| crystal | symmetry | system | method | remark | ZPE-uncorrected E_bind(H_i–vacancy) with attraction taken as positive [eV] | H–vacancy binding energy (relative to interstitial H, positive for attraction, with r2SCAN ZPE correction) [eV] |
|---|---|---|---|---|---|---|
| Ta₅N₆ | P6₃/mcm | hydrogen trapped by the nitrogen vacancy, H next to 4 Ta | r2SCAN+rVV10 on rescaled r2SCAN geometries | not checked against measurements; the real crystal is probably full of vacancies, unlike this ideal one | 1.13 | 1.28 |
| HfB2 | P6/mmm | H trapped at a vacancy of Hf, H next to 1 B | r2SCAN+rVV10 on rescaled r2SCAN geometries | not checked against measurements | 1.25 | 1.29 |